Computed values

(100) Ta2Nb surface [I4/mmm], film thickness 9.8 Å by r2SCAN meta-GGA -> density of states within about 0.2 eV of the Fermi energy 0.789 states/eV per atom
Mg5Pt3 [I4/mcm] by HSE12s -> calculated band gap 0.00 eV
Nb4SiBi2, thin film exposing the (100) face, thickness: approx. 10 Å, indexing: ordered cell, substitution: Ta for outermost Nb by HSE06 hybrid DFT -> calculated band gap 0.00 eV
(110) B2 ScCo surface, film thickness 13.0 Å by DFT (PBEsol) -> calculated band gap 0.00 eV; vs expt.: bulk ScCo (CsCl type, Pm-3m): band gap 0 eV (a metal, no gap)
La5Y3Bi4As2Te2 [Cm] by MACE-MPA-0 (machine-learned potential) -> E_form -1.27 eV per atom
ordered Sc2S0.5Se2.5 [C2/m], bromine-for-selenium substitution (site 1 of 3), 1 in every 15 substituted by HSE06 hybrid DFT -> density of states within about 0.4 eV of the Fermi energy 0.064 states/eV per atom
YZr2Zn [P4mm] by r2SCAN meta-GGA -> unit-cell parameter a 3.331 Å, c lattice constant 8.322 Å
Zr4CoCu3 [Pmm2], neutral zirconium antisite on the cobalt site, 32-atom simulation cell, with respect to the elemental phases by DFT (PBEsol) -> formation energy 1.67 eV
SrLaAs2O8 [I-4], silicon-for-arsenic substitution (site 1 of 2), 1 in every 4 substituted by HSE06 hybrid DFT -> density of states within about 0.4 eV of the Fermi energy 0.556 states/eV per atom
ordered InSe0.5S0.5 [Pmn21] by HISS -> calculated minimum direct energy gap 1.847 eV, directionally averaged hole effective mass (harmonic mean) 0.380 m_e
(110) VWPd4 surface [P4/mmm], film thickness 3.9 Å by r2SCAN meta-GGA -> surface energy γ 2.15 J/m^2
Mg3Au2In [Pmc21], lead-for-indium substitution, 1 in every 4 substituted by vdW-DF2 -> density of states within about 0.4 eV of the Fermi energy 0.311 states/eV per atom
LaBS3 [C2/m], silicon-for-boron substitution, 1 in every 8 substituted by DFT (PBEsol) -> ΔE_sub 0.77 eV
La3SeO3 [R-3] by DFT (PBEsol) (remark: doubtful: the gap is so narrow that the bands may be crossed or inverted) -> calculated band gap 0.05 eV
(010) ScAlTa2O8 surface [Cmmm], film thickness 10.1 Å by SOGGA -> valence band maximum below the vacuum level 6.85 eV
MgLa3Zn4 [R-3m] by HSE06 hybrid DFT -> calculated band gap 0.00 eV
(010) TaNbMoP3 surface [Amm2], film thickness 9.8 Å by DFT (PBEsol) (remark: doubtful: the cells may differ in a second way, such as a distortion that only some of them made, so their differences needn't come from the stated change) -> work function φ 4.33 eV
(100) ordered InAs0.6Sb0.4 surface [C2/m], film thickness 9.3 Å by SCAN+rVV10 -> density of states within about 0.2 eV of the Fermi energy 0.464 states/eV per atom
GaAl2P3 [Pmm2] by DFT (PBEsol) -> calculated largest gap near EF 1.448 eV, calculated electronic gap between occupied and empty levels 1.448 eV
(110) Ta4Mn surface [I4/m], film thickness 5.1 Å by DFT (PBEsol) -> surface energy γ 3.02 J/m^2
ZrSnS4 [Cm], 2D form, layer count 4 by HSE06+D3 -> EA 6.06 eV
Na2ZrTeO6 [R-3], (11-20) surface, 5.5 Å film by HSE06 hybrid DFT -> EA 2.87 eV
CoNiCu3 [Cm] by PET-OMat-S (machine-learned potential) -> volume 11.3 Å³ per atom
NbTe5 [Cmcm], neutral Te vacancy (6-fold site), 36-atom cell, Nb-rich by rVV10 -> formation energy 0.23 eV
nine-layer rhombohedral BaRuO3, yttrium-for-barium substitution (site 2 of 2), 1 in every 6 substituted by DFT (PBEsol) -> density of states within about 0.4 eV of the Fermi energy 0.568 states/eV per atom
SrRuFeO6 [P312], osmium-for-iron substitution, 1 in every 6 substituted by r²SCAN+rVV10 -> ΔE_sub 0.18 eV
(11-20) CoCu6Al surface [R-3m], film thickness 8.0 Å by r2SCAN meta-GGA -> magnetic moment per atom 0.24 μ_B/atom
ordered Ba0.25Sr0.75Po [Pm-3m] by PET-MAD-S 1.6 (machine-learned potential) -> volume 41.3 Å³ per atom
La4Sc4Ge4CN [Cmmm] by BEEF-vdW (remark: doubtful: it includes the strain energy of another functional's geometry) -> E_form -1.01 eV per atom
PdAu2Zn2 [R-3m] by DFT (PBEsol) -> compression modulus 154 GPa
Ru3Co5Si8 [R3], neutral ruthenium antisite on the cobalt site (next to 7 Si), 32-atom simulation cell, with respect to the elemental phases by r²SCAN+rVV10 (remark: doubtful: it includes the strain energy of another functional's geometry) -> formation energy -0.41 eV
Ca2CdAuZn4 [Pm] by r2SCAN meta-GGA -> calculated band gap 0.00 eV